Calculated properties

- cobalt zinc indium oxide Co2Zn2In2O7 (space group P63/mmc, hexagonal): PBE+U a 3.444 Å, cell parameter along the c axis 33.29 Å
- yttrium indium gallium nitride YIn2GaN4 (space group I4/mmm, tetragonal): PBE a 4.790 Å, cell parameter along the c axis 8.934 Å, mass density 7.199 g/cc, average distance from each atom to its closest neighbor 2.181 Å
- AgAlTe2 (silver aluminum telluride) (space group P-3m1, trigonal), -1.5% (0001) biaxial strain: PBE a 4.009 Å, cell parameter along the c axis 7.178 Å, mass density 6.483 g/cc, average distance from each atom to its closest neighbor 2.881 Å, minimum distance from Al to its nearest neighbors 2.831 Å, longest Al bond length in the first coordination shell 2.831 Å
- ordered Ta0.5Nb0.5WS2Se2 (space group P-6m2, hexagonal), -0.8% (0001) biaxial strain: PBE+D3(BJ) a 3.264 Å, cell parameter along the c axis 24.68 Å, mass density 7.916 g/cc, average distance from each atom to its closest neighbor 2.495 Å, minimum distance from Se to its nearest neighbors 2.531 Å, longest Se bond length in the first coordination shell 2.532 Å
- α-titanium: PBEsol a 2.901 Å, cell parameter along the c axis 4.590 Å, mass density 4.752 g/cc, average distance from each atom to its closest neighbor 2.841 Å, closest interatomic contact involving titanium 2.841 Å; vs experiment: a = 2.95, c = 4.68 Å (cph), density = 4.5 g/cm³ (α, hexagonal)
- orthorhombic sodium tantalate (space group Pnma, orthorhombic), +2% axial strain in the [001] direction: PBE a 5.548 Å, lattice parameter b 7.861 Å, cell parameter along the c axis 5.638 Å, mass density 6.805 g/cc, average distance from each atom to its closest neighbor 2.097 Å, minimum distance from Ta to its nearest neighbors 1.994 Å; vs experiment: NaTaO3 (perovskite, slightly distorted cubic, Pnma): a = 3.88 Å (298 K, pseudocubic cell, on the paper's own axes); unstrained NaTaO3 (Pnma): density = 7.127 g/cm³ (single crystal)
- HfSSe (space group P3m1, trigonal): PBE+D3(BJ) a 3.656 Å, cell parameter along the c axis 5.925 Å, mass density 7.010 g/cc, average distance from each atom to its closest neighbor 2.579 Å
- KNbO3 (space group P4mm), +2.25% biaxial strain in the (001) plane: LDA a 4.036 Å, cell parameter along the c axis 3.939 Å, mass density 4.659 g/cc, average distance from each atom to its closest neighbor 2.132 Å, longest Nb bond length in the first coordination shell 2.025 Å, relative change in the (001) interplanar spacing -1.351 %; vs experiment: unstrained KNbO3 (orthorhombic, Amm2): density = 4.617 g/cm³; unstrained KNbO3 (tetragonal, P4mm): a = 3.997, c = 4.063 Å
- ordered Ge0.75Si0.25O2 (space group Cmmm, orthorhombic), +0.5% (001) biaxial strain: r2SCAN a 6.181 Å, lattice parameter b 6.200 Å, cell parameter along the c axis 5.640 Å, mass density 5.746 g/cc, average distance from each atom to its closest neighbor 1.830 Å, minimum distance from Ge to its nearest neighbors 1.868 Å
- intermetallic NbCo2 (space group P6422, hexagonal), at a pressure of 4.5 GPa: PBE a 4.530 Å, cell parameter along the c axis 6.420 Å, mass density 9.203 g/cc, average distance from each atom to its closest neighbor 2.506 Å
- silver iron fluoride AgFeF4 (space group Cmmm, orthorhombic), -1.5% axial strain in the [100] direction: PBEsol a 7.196 Å, lattice parameter b 7.420 Å, cell parameter along the c axis 3.150 Å, mass density 4.732 g/cc, average distance from each atom to its closest neighbor 2.002 Å, minimum distance from Fe to its nearest neighbors 1.882 Å
- LaNiCu12 (space group Fm-3c): PBE a 11.59 Å